Simulation summary

With r2SCAN+rVV10, we obtain for an O vacancy near the a-SiO$_2$/monolayer-MoS$_2$ interface (1.8 Å deep in a-SiO$_2$, measured from interface 1) (remark: one site in one model; one charge is only metastable; includes a wider rearrangement of the stack; the same calculation in HSE06 missed its lab check) an E(+1/0) − E$_v$, 1L-MoS$_2$ of -0.51 eV.